DFT results

| Compound | Space group | Case | Functional | Remark | Result |
|---|---|---|---|---|---|
| cubic ReO3 | Pm-3m | S substituting for O, 1 in 24 | AM05 | - | electronic density of states near the Fermi level (within about 0.4 eV) 0.264 states/eV per atom |
| Ta2NbSi2 | P4/mbm, #127 | Mn atom occupying a Nb lattice site (Mn_Nb), 1/6 substitution | DFT (r2SCAN) | - | electronic density of states near the Fermi level (within about 0.4 eV) 0.459 states/eV per atom; spin polarisation in the vicinity of the Fermi level -2.29 %; total magnetization of the cell 4.076 Bohr magnetons; maximum local spin moment 3.584 Bohr magnetons |
| Mg5ZnGa6 | Immm | - | DFT (PBEsol) | - | electronic density of states near the Fermi level (within about 0.4 eV) 0.354 states/eV per atom; G_H 22.02 GPa; E_Hill 58.13 GPa; isotropic Poisson ratio (VRH) 0.320; aggregate compressional wave velocity V_P 4.221 km/s; polycrystalline shear wave velocity 2.173 km/s |
| NbW3MoC5 | P3m1, #156 | neutral vacancy on the Mo sublattice (V_Mo), 40-atom simulation cell | SG4 | - | electronic density of states near the Fermi level (within about 0.4 eV) 0.312 states/eV per atom |
| Au7Cu2 | P-62m | neutral B interstitial, 27-atom cell | r2SCAN+SOC | doubtful | electronic density of states near the Fermi level (within about 0.4 eV) 0.290 states/eV per atom |
| Fe3GaAl | R-3m, #166 | Cd atom occupying an Al lattice site (Cd_Al), Cd doping level: 25% | SOGGA | - | electronic density of states near the Fermi level (within about 0.4 eV) 0.817 states/eV per atom; spin polarisation in the vicinity of the Fermi level -29.46 %; total magnetization of the cell 22.33 Bohr magnetons; maximum local spin moment 1.993 Bohr magnetons |
| Cu2Al3 | P-3m1, #164 | Rh atom occupying an Al lattice site (Rh_Al) (6-fold site), 1/18 substitution | DFT (r2SCAN) | - | electronic density of states near the Fermi level (within about 0.4 eV) 0.241 states/eV per atom |
| Nb3S4 | P-3m1, #164 | Mo atom occupying a Nb lattice site (Mo_Nb) (site 1 of 2), 1/12 substitution | HSE06+D3(BJ) | - | electronic density of states near the Fermi level (within about 0.4 eV) 0.255 states/eV per atom |